Computed values

crystal; space group; system; measured; functional; remark; result
K2LaScTe4; C2/m, no. 12; -; -; MACE-MPA-0+D3(BJ) (machine-learned potential); -; lowest Γ-point phonon frequency excluding acoustic modes (imaginary reported as negative) 59.07 1/cm
molybdenum monoarsenide (MoAs); I4_1md, no. 109; using the TaAs cell parameters; -; r2SCAN; -; lowest Γ-point phonon frequency excluding acoustic modes (imaginary reported as negative) 109.7 1/cm
gadolinium oxyselenide (Gd2O2Se); P-3m1, no. 164; +1.5% strain along the [0001] axis, no transverse cell relaxation; -; PBEsol; -; lowest Γ-point phonon frequency excluding acoustic modes (imaginary reported as negative) 100.3 1/cm
MoAsBr; R3m, no. 160; 2 GPa; -; r2SCAN+rVV10; -; lowest Γ-point phonon frequency excluding acoustic modes (imaginary reported as negative) 148.3 1/cm
Bi2O3; P-3m1; at 3 GPa; -; PBE; -; lowest Γ-point phonon frequency excluding acoustic modes (imaginary reported as negative) 64.50 1/cm
SnMoS4; Imma, no. 74; -; -; MACE-MPA-0 (machine-learned potential); -; lowest Γ-point phonon frequency excluding acoustic modes (imaginary reported as negative) -177.3 1/cm
HgZnSeTe; R3m; -1% uniaxial strain along [0001]; -; PBE; -; lowest Γ-point phonon frequency excluding acoustic modes (imaginary reported as negative) 30.24 1/cm
tantalum(IV) sulfide (TaS2); -; free-standing 2D crystal; -; PBEsol; -; lowest Γ-point phonon frequency excluding acoustic modes (imaginary reported as negative) 225.5 1/cm
W2MoO9; Cmmm, no. 65; -; -; PET-MAD-S 1.6 (machine-learned potential); -; lowest Γ-point phonon frequency excluding acoustic modes (imaginary reported as negative) -354.9 1/cm
HfSe2; -; sheet; -; LDA; -; lowest Γ-point phonon frequency excluding acoustic modes (imaginary reported as negative) 94.97 1/cm
BiSb5Te6; P3m1, no. 156; -; -; PET-OMAD-S+D3(BJ) (machine-learned potential); -; lowest Γ-point phonon frequency excluding acoustic modes (imaginary reported as negative) 28.76 1/cm
ZnSnO2; P4/nmm, no. 129; -; -; PBE+D3(BJ); -; lowest Γ-point phonon frequency excluding acoustic modes (imaginary reported as negative) 15.22 1/cm
Al4P3As; Amm2, no. 38; -2.4% (001) biaxial strain; -; GFN1-xTB (tight binding); -; lowest Γ-point phonon frequency excluding acoustic modes (imaginary reported as negative) 61.85 1/cm
Sn2GeSi3N8; Pm, no. 6; -; -; PET-OMAD-S (machine-learned potential); -; lowest Γ-point phonon frequency excluding acoustic modes (imaginary reported as negative) 82.99 1/cm
lonsdaleite-type tin; -; -3% (11-20) biaxial strain; -; PET-OMat-S (machine-learned potential); -; lowest Γ-point phonon frequency excluding acoustic modes (imaginary reported as negative) 25.79 1/cm
Cd2SeTe; P3m1, no. 156; -; -; LDA; -; lowest Γ-point phonon frequency excluding acoustic modes (imaginary reported as negative) 29.17 1/cm
Mg3ZnO4; Pm-3m, no. 221; +2.4% [001]/[110] shear strain; -; rigid-ion Morse (force field); -; lowest Γ-point phonon frequency excluding acoustic modes (imaginary reported as negative) 186.3 1/cm
rock-salt SrTe; Fm-3m; +2% uniaxial strain along [111], other dimensions held; unstrained SrTe (Fm-3m): refractive index 2.408 (at 589 nm); PBE; -; "lowest Γ-point phonon frequency excluding acoustic modes (imaginary reported as negative) 105.5 1/cm; average electronic part of the relative permittivity 5.886; long-wavelength index of refraction (isotropic average) 2.426; optical birefringence (extraordinary minus ordinary) 0.009"
Nb3AsP2; Cm, no. 8; Cm-type order, 50% pairs of dissimilar atoms; -; PET-OMAD-S (machine-learned potential); -; lowest Γ-point phonon frequency excluding acoustic modes (imaginary reported as negative) 111.4 1/cm
aluminum orthoborate (AlBO3); R-3c, no. 167; using the CrBO3 cell parameters; -; r2SCAN; -; lowest Γ-point phonon frequency excluding acoustic modes (imaginary reported as negative) 278.5 1/cm
Mg4ZnS2Te3; R3m; -; -; PET-OMat-S (machine-learned potential); -; lowest Γ-point phonon frequency excluding acoustic modes (imaginary reported as negative) 28.23 1/cm
GeSi5C6; P31m, no. 157; -; -; GFN1-xTB (tight binding); -; lowest Γ-point phonon frequency excluding acoustic modes (imaginary reported as negative) 199.2 1/cm
Hg4TeSe3; P-43m, no. 215; -; -; Stillinger-Weber (force field); -; lowest Γ-point phonon frequency excluding acoustic modes (imaginary reported as negative) 58.31 1/cm
hafnium ditelluride (HfTe2); P-3m1, no. 164; -; -; vdW-DF-cx; -; lowest Γ-point phonon frequency excluding acoustic modes (imaginary reported as negative) 99.44 1/cm
Cd2HgS2Se; P3m1; -; -; PBE; -; lowest Γ-point phonon frequency excluding acoustic modes (imaginary reported as negative) 25.87 1/cm
bismuth iodide (BiI3); -; free-standing 2D crystal; -; r2SCAN; -; lowest Γ-point phonon frequency excluding acoustic modes (imaginary reported as negative) 29.19 1/cm
CdCl2; R-3m; +2% biaxial strain in the (0001) plane; unstrained CdCl2 (R-3m): refractive index 1.85 (at 589 nm, middle principal value); RPBE+D3; -; "lowest Γ-point phonon frequency excluding acoustic modes (imaginary reported as negative) 110.8 1/cm; average electronic part of the relative permittivity 3.317; long-wavelength index of refraction (isotropic average) 1.821; optical birefringence (extraordinary minus ordinary) -0.184"
Ge3TiO8; P2/m, no. 10; -; -; PBEsol; -; "lowest Γ-point phonon frequency excluding acoustic modes (imaginary reported as negative) 102.6 1/cm; average electronic part of the relative permittivity 5.189; long-wavelength index of refraction (isotropic average) 2.278"
silicon dioxide (SiO2); P6_322, no. 182; 2 GPa; -; PBE; doubtful; lowest Γ-point phonon frequency excluding acoustic modes (imaginary reported as negative) -33.97 1/cm
HfSSe; P3m1, no. 156; +4.5% [1-100]/[11-20] shear strain; -; PBE+D3(BJ); -; lowest Γ-point phonon frequency excluding acoustic modes (imaginary reported as negative) 106.9 1/cm
2H-silicon; -; +1.2% (0001) biaxial strain; -; LDA; -; lowest Γ-point phonon frequency excluding acoustic modes (imaginary reported as negative) 95.23 1/cm
In2AlP2As; Cm; +2% uniaxial strain along [010], other dimensions held; -; PBEsol; -; lowest Γ-point phonon frequency excluding acoustic modes (imaginary reported as negative) 60.80 1/cm